First-principles data

r2SCAN+rVV10 gives a free-standing (100) slab of monoclinic (P21/c) HfO2 with 2 cation layers (uncovered surfaces) (remark: not checked against measurements) a surface excess stress parallel to the cell edge of length 5.18 Å (positive values indicate tension) of 0.00 N/m, a τ⊥ (surface stress normal to the 5.18 Å cell edge, tension positive) of -0.95 N/m and a magnitude of the surface stress fxy (x along the 5.18 Å cell edge) of 0.00 N/m.
LAK on r2SCAN geometries gives a Ga atom (bonded to 5 O; to 4 O without the defect; 3.83 Å from the defect) at an O vacancy holding one H (charge -1; as H on metal; the missing O was bonded to 4 Ga; nearest metals Ga at 1.9 Å, Ga at 2.1 Å, Ga at 2.2 Å, Ga at 2.3 Å and Ga at 3.2 Å) in amorphous-phase Ga2O3 (remark: such values missed their lab check; a learned potential made the glass; metals trap two of the electrons, and in HSE06 such forms are almost never as stable as charge +1) a ⁷¹Ga C_Q of -10.4 MHz.